First-principles data

low-density amorphous InGaZnO4 (5.53 g/cm³), O atom (bonded to 2 In and 1 Ga at 1.86 to 2.10 Å) (the higher in coupling of 2 such), quenched, defect-free, sample ID 7; r2SCAN with semicore states (remark: such values missed their lab check; a learned potential made the glass); ¹⁷O NMR quadrupolar coupling parameter C_Q: 6.66 MHz